Calculated properties

amorphous gallium zinc oxide with an atomic Ga:Zn ratio of 1:1, O atom (bonded to 2 Ga and 1 Zn; 2.83 Å from the defect) at an O vacancy holding two H (charge +2; as one H on metal and a hydroxyl; the missing O was bonded to 2 Ga and 1 Zn; nearest metals Zn at 1.7 Å, Ga at 1.8 Å, Ga at 3.0 Å, Ga at 3.1 Å and Ga at 3.6 Å) / LAK on r2SCAN geometries (remark: such values missed their lab check; a learned potential made the glass; includes a lasting rearrangement of the glass) / ¹⁷O quadrupole coupling constant (C_Q) 4.50 MHz
gaseous TaF2Cl3, name: trichlorodifluorotantalum / binary-encounter-Bethe (BEB) theory on G0W0 levels//ωB97X-D3(BJ) (remark: not checked against measurements) / peak value of the total electron ionisation cross-section Q_ion 15.6 Å² / electron energy at the ionization cross section maximum 82 eV
H-transfer step from adsorbed CHCCHCHCCH to the Rh(100) surface, CHCCHCHCCH* → CHCCHCHCC* + H* / RPBE//rev-vdW-DF2 (remark: not checked against measurements) / reaction energy at infinite separation of the adsorbed species 0.12 eV
hexagonal lanthana (space group P-3m1, No. 164), Sc atom occupying a La lattice site, charge +1, spin 1/2, about Cs symmetry, nucleus: O with 1 Sc at 2.01 Å and 3 La at 2.45 to 2.62 Å, 3.01 Å from the atom with the most spin, mean of 2 alike / HSE / isotropic part of the ¹⁷O hyperfine tensor -5.72 MHz / axial component of the ¹⁷O hyperfine tensor, (A∥ − A_iso)/2 -7.53 MHz / nuclear quadrupole coupling constant of ¹⁷O -1.19 MHz / EFG asymmetry (Vxx − Vyy)/Vzz 0.16 / spin-up minus spin-down electron count in the atom's Voronoi cell 0.042 electrons / atomic s spin population ρs (PAW sphere) 0.001 electrons
wurtzite AlN (space group P63mc), B on Al's site next to C on N's site, charge 0, spin 1/2, about C1 symmetry, nucleus: N with 1 B at 1.66 Å and 3 Al at 1.91 to 1.92 Å, 2.66 Å from the atom with the most spin / r2SCAN on HSE06 geometries (remark: in a test radical the isotropic part was over 25% off the all-electron value) / isotropic hyperfine parameter A_iso of ¹⁴N 8.40 MHz / axial part b of the ¹⁴N hyperfine interaction (A∥ = a_iso + 2b) 2.19 MHz
luzonite-type AlGa3As4, Hf atom occupying an Al lattice site, an ordered alloy / HSE (remark: this method missed its lab check on levels) / ZPL position for hole capture by a center of charge 0 1.40 eV / reorganization energy for hole capture by the q = 0 defect 0.08 eV / emission peak energy for radiative hole capture in charge state 0 1.32 eV / PL FWHM (300 K, hole capture, initial charge 0) 0.15 eV
ferroelectric orthorhombic hafnia, In atom occupying a Hf lattice site, charge 0, spin 1/2, about C1 symmetry, nucleus: O with 3 Hf at 2.05 to 2.15 Å, 4.92 Å from the atom with the most spin / PBEsol on HSE06 geometries (remark: a lower, rearranged state exists; the electron may be partly the host's own) / isotropic part of the ¹⁷O hyperfine tensor -2.85 MHz / axial component of the ¹⁷O hyperfine tensor, (A∥ − A_iso)/2 -7.76 MHz / nuclear quadrupole coupling constant of ¹⁷O 0.79 MHz / spin-up minus spin-down electron count in the atom's Voronoi cell 0.049 electrons
I transfer from adsorbed MoOI4 to the Mo/Si-terminated tetragonal MoSi2(110) surface to give MoOI3* and I* / RPBE//rev-vdW-DF2 / activation energy from the adsorbed reactant 0.16 eV / transition-state energy referenced to the vapor-phase reactant -3.93 eV
Si0.5Ge0.5(100)-(2×1):Cl (one Cl per dimer atom), etch step (*Si)SiCl3 → *SiCl + SiCl2(g) (SiCl2 leaving; once the site has reacted with 2 HCl), at the Si that starts bonded to Cl at 2.04, Cl at 2.04, Cl at 2.04 and Si at 2.38 Å, whose 2.04 Å bond breaks, whose 2.38 Å bond breaks, 1.22 nm² cell / transition-state theory on rev-vdW-DF2//r2SCAN+rVV10 (remark: r2SCAN+rVV10 missed its lab check on barriers; includes the strain of a crowded layer; one random arrangement of the alloy) / log₁₀[k(25 °C)/s⁻¹] for the barrier-crossing step -10.1 / log₁₀[k(250 °C)/s⁻¹] for the barrier-crossing step -0.1 / log₁₀[k(600 °C)/s⁻¹] for the barrier-crossing step 5.3
Al- and Ta-codoped o-HfO2 (Pca2₁), Al at 6.25% and Ta at 6.25% of the cation sublattice, clamped to the polar phase's (001) plane at -2% biaxial strain, in its own lowest orientation, one quasi-random Hf28Al2Ta2O64 cell / r²SCAN (remark: not checked against measurements) / total energy relative to the ferroelectric orthorhombic (Pca2_1) film -10.2 meV per formula unit
bcc Mo Σ5 (210)[001] symmetrical tilt grain boundary with Rh impurity, one solute atom per 0.89 nm² / r²SCAN (remark: not checked against measurements; the fracture surfaces are metastable) / surface segregation energy from a substitutional site in bulk Mo, solute at its most stable site on either fracture surface (negative if bound) -1.61 eV
p(2×2)-O on Ru(0001) at a quarter monolayer in hcp hollows, band of the symmetric C-H stretch of CH3 bonded to In (2 modes per cell) at the reacting site after the step InMe3 → InMe2* + Me*, 1.0 nm² cell / GGA-PBEsol (remark: such values missed their lab check in r2SCAN+rVV10; another conformer than in r2SCAN+rVV10; the product may have lower forms) / intensity-weighted ⟨ν̃_harm⟩ 2948 cm⁻¹
free-standing (111) slab of polar orthorhombic (Pca21) Hf0.5Zr0.5O2 with 6 cation layers, polar axis c, Hf and Zr in alternate planes, with 1 × (OH⁻ added on the positive face and H⁺ added on the negative face), doped with 1 Si for Hf per 45 Å² cell, dopants in the outermost cation layer at the polarization's negative face / one-shot HSE06 on r2SCAN+rVV10 orbitals and geometries (remark: not checked against measurements; includes a lasting rearrangement of the host) / Si substitution energy referenced to α-cristobalite (taken up) and monoclinic HfO2 (given off) 0.830 eV per Si
Si(111)–OH (one OH per topmost Si) after F substitution at 5.2 sites per nm², removal of one surface atom as SiF2(g), 1.15 nm² cell / r2SCAN+rVV10 (remark: not checked against measurements; an upper bound) / lowest removal energy found among the sites, with any ligands supplied by the surface 5.24 eV
reaction Co(Me-amd)2* → Co(Me-amd)* + Me-amd* on Si-terminated CoSi2(111) precovered with 8.1 Cl per nm², 1.49 nm² cell, Me-amd: N,N'-dimethylacetamidinate / RPBE//rev-vdW-DF2 (remark: the surface itself rearranges; the layer rearranges into a higher form than its reference, and a lower one may exist; only an estimate, as no saddle converged) / transition-state energy referenced to the vapor-phase reactant 4.12 eV
metal-insulator-metal stack (monoclinic HfO2(001), TaN(001) electrodes), Ta atom (bonded to 5 N at 2.08 to 2.75 Å and 1 Cl at 2.48 Å; bonded to the added Cl; in the electrode's outer plane) at Cl on O's site (2.2 Å into the monoclinic HfO2(001) from the electrode's outer plane) in a stack / LAK ΔSCF on r2SCAN geometries (remark: atoms' shifts narrowly missed their lab check; one small model of the interface; the stack has a lower, rebuilt form) / Ta 4f core-level shift relative to the free TaF5 molecule (solid BE from EF, molecular BE from E_vac) -11.60 eV / EB(Ta 4f) − mean EB(Ta 4f, defect-free electrode interior) 0.27 eV
amorphous SiO2 with 4.1 OH per nm², C atom (in C7H8OSi; bonded to 3 H and O) of the adsorbed product of the step O-H* + O-SiPh(OMe)2* → (O)2SiPh(OMe)* + MeOH (earlier: SiPh(OMe)3 binds at O-H and loses OMe as MeOH), coverage 0.69 per nm² / r2SCAN ΔSCF on r2SCAN+rVV10 geometries (remark: not checked against measurements; one small patch, and a learned potential made the glass; the surface is metastable, as it has a lower form; the product may have lower forms) / C 1s XPS binding-energy shift relative to C bonded to 3 H and O in gas-phase PTMS (phenyltrimethoxysilane) 0.19 eV
hafnium nitride (HfN) (space group Fm-3m, No. 225), C_i diffusion, at rest C takes a site of N and pushes that atom out, at the highest saddle for diffusion in three dimensions, C next to 4 N and 4 Hf / r²SCAN (remark: rough, from a coarse k-mesh) / relaxation volume 12.9 Å^3
exit-channel complex of the gas-phase CoCl2 + SiCl3 → CoCl + SiCl4 abstraction, triplet / PBE0-D3(BJ)//ωB97X-D3(BJ) (remark: not checked against measurements) / relative enthalpy at 298 K (vs. separated reactants) -128.3 kJ mol⁻¹
transition state 2 of the SiF3-N(CH3)2 + HF2⁻ reaction in aqueous solution (Si–N scission, cluster model of SiCN), 3 further explicit waters, etchant at 1 mol/L, associative path; at this point: 2 H transfers / B3LYP-D4/C-PCM / Si(central)–N(leaving) bond length 1.794 angstrom / imag. freq. (abs. value) 880 cm⁻¹
amorphous In-Zn oxide (In:Zn = 5:1), In atom (bonded to 5 O; 3.49 Å from the defect) at an O vacancy with one H 2.8 Å away (charge -1; as H on metal; the missing O was bonded to 2 In and 1 Zn; the metals nearest to the vacant site are In at 1.8 Å, Zn at 1.9 Å, In at 2.5 Å, Zn at 2.7 Å and In at 3.6 Å) / r²SCAN (remark: such values missed their lab check, which had only other elements; a learned potential made the glass; it may ionize in a larger cell; metals trap two of the electrons, and in HSE06 such forms are almost never as stable as charge +1) / ¹¹⁵In quadrupolar coupling constant C_Q -128 MHz / electric-field-gradient (EFG) asymmetry η 0.71
clean NiSi(010) slab (Miller indices referred to the Pnma cell with b shortest), surface Ni atom (bonded to 5 Si, and to I and Ti of the adsorbate; level with the adsorbate-free surface's top heavy atom) beside intact adsorbed TiI4, coverage 0.89 per nm² / RPBE ΔSCF on r2SCAN+rVV10 geometries (remark: its lab check passed, but had no case like this; the thin slab distorts; the surface is metastable, as it has a lower form; partly dissociated, with a bond stretched by over 18%; at best metastable, as a reacted form is lower) / nickel 2p3/2 core-electron binding energy shift (ΔCEBE) from the same level in the substrate -0.97 eV
amorphous indium gallium oxide with an atomic In:Ga ratio of 2:1, O atom (neighbours In at 2.16 Å (which has 5 O), In at 2.17 Å (5 O), In at 2.21 Å (5 O), In at 2.31 Å (6 O); 2.88 Å from the defect) at an O vacancy holding two H (charge 0; as two H on metals; the missing O was bonded to 4 In; nearest metals In at 2.2 Å, In at 2.2 Å, In at 2.3 Å, In at 2.4 Å and Ga at 3.7 Å) / HSE06 on r2SCAN geometries (remark: such values missed their lab check; a learned potential made the glass) / ¹⁷O quadrupole coupling constant (C_Q) -3.24 MHz / electric-field-gradient (EFG) asymmetry η 0.67
non-crystalline In2O3, In atom (bonded to 6 O; 3.85 Å from the defect) at an O vacancy holding one H (charge +1; as H on metal; the missing O was bonded to 4 In; nearest metals In at 2.2 Å, In at 2.3 Å, In at 2.3 Å, In at 2.6 Å and In at 3.9 Å) / r²SCAN (remark: such values missed their lab check, which had only other elements; a learned potential made the glass) / ¹¹⁵In quadrupolar coupling constant C_Q 178 MHz / electric-field-gradient (EFG) asymmetry η 0.31
a-Al2O3 (7.2 OH/nm²), C atom (bonded to N and 3 C; C-N 1.44 Å, C-C 1.53 to 1.54 Å) of intact adsorbed Mo(NtBu)2(NMe2)2, coverage 0.45 per nm² / r2SCAN ΔSCF on r2SCAN+rVV10 geometries (remark: not checked against measurements; one small patch, and a learned potential made the glass; the surface is metastable, as it has a lower form; at best metastable, as a reacted form is lower; a bond of the surface opens) / core-level C 1s binding-energy shift (relative to C bonded to N and 3 C in gaseous Mo(NtBu)2(NMe2)2) 0.76 eV / initial-state part of the C 1s shift (relative to C bonded to N and 3 C in gaseous Mo(NtBu)2(NMe2)2) 1.26 eV / final-state (screening) part of the C 1s shift (relative to C bonded to N and 3 C in gaseous Mo(NtBu)2(NMe2)2) -0.50 eV
Si in place of C close to the boundary between the SiO2 film and the 4H-SiC(11-20) substrate, 3.8 Å into the 4H-SiC from interface 1, at a site bonded to 4 Si / HISS (remark: one site in one model; one charge is only metastable; the same calculation in HSE06 missed its lab check) / position of the +2/+1 charge transition level relative to the valence-band maximum of 4H-SiC -0.09 eV
reaction ZrI4* + AlCl3* → AlCl3I* + ZrI3* on D0₂₃-structured ZrAl3(110) with Al termination / r2SCAN+rVV10//rev-vdW-DF2 (remark: the same calculation in rev-vdW-DF2 missed its lab check) / energy barrier measured from the isolated adsorbed reactants 2.06 eV
reaction Ru(chd)(CO)3* → Ru(CO)3* + chd* on Al-terminated RuAl(100) precovered with 1.2 chd per nm², 1.61 nm² cell, chd: 1,3-cyclohexadiene / rev-vdW-DF2 (remark: this method missed its lab check on clean surfaces' barriers; a lower path may have been missed; any barrier to entering the layer is left out; DFT didn't follow the whole path) / transition-state energy referenced to the vapor-phase reactant -0.73 eV
wurtzite GaN (space group P63mc), Mn on Ga's site next to Sc on Ga's site, charge +1, spin 3/2, about Cs symmetry, nucleus: Sc with 4 N at 2.04 to 2.12 Å, part of the defect, 3.16 Å from the atom with the most spin / PBEsol on HSE06 geometries (remark: transition-metal guests' couplings missed their lab check) / isotropic ⁴⁵Sc hyperfine coupling constant A_iso 3.92 MHz / b(⁴⁵Sc) (where A∥ = a + 2b) 0.62 MHz
beta-gallium(III) oxide, Fe atom occupying a Ga lattice site adjacent to a Mg atom occupying a Ga lattice site, charge -1, spin 5/2, on the Ga site with 6 O at a mean 2.00 Å and the Ga site with 6 O at a mean 2.00 Å, about C1 symmetry, nucleus: Fe with 6 O at 1.89 to 2.17 Å, part of the defect and with the most spin / HSE (remark: transition-metal guests' couplings missed their lab check; the orbital term is left out, and may be large) / ⁵⁷Fe hyperfine coupling constant A1 (principal values A1, A2, A3 in order of increasing magnitude) -20.7 MHz / intermediate-magnitude eigenvalue of the iron-57 hyperfine A-tensor -20.9 MHz / largest-magnitude principal value of the ⁵⁷Fe hyperfine tensor -20.9 MHz / core polarisation contribution to the ⁵⁷Fe Fermi contact coupling -29.9 MHz
HZO (HfZrO4) (space group Pc, No. 7), La atom occupying a Zr lattice site adjacent to a Ti atom occupying a Hf lattice site, polar orthorhombic phase, Hf and Zr in alternate (001) planes, charge -2, spin 1/2, about C1 symmetry, nucleus: Ti with 7 O at 1.92 to 2.48 Å, part of the defect and with the most spin / HSE (remark: not checked against measurements) / quadrupole coupling constant eQV_zz/h for titanium-47 -44.3 MHz / EFG asymmetry (Vxx − Vyy)/Vzz 0.26
monoclinic ZrO2 (space group P21/c), Pt on Zr's site, net spin 1 μB at charge -1 and 0 μB at charge -2, in a metastable form at charge -1 / r²SCAN (remark: one charge is never the lowest (negative U); such values missed their lab check) / relaxation energy in charge state -1, from the equilibrium geometry of charge state -2 0.88 eV / Huang-Rhys parameter for charge state -1, from the relaxed geometry of charge state -2 28 / ħω_eff, charge state q = -1, along the -1/-2 configuration coordinate 25 meV / relaxation energy in charge state -2, from the equilibrium geometry of charge state -1 0.99 eV / Huang-Rhys parameter for charge state -2, from the relaxed geometry of charge state -1 30 / ħω_eff, charge state q = -2, along the -1/-2 configuration coordinate 27 meV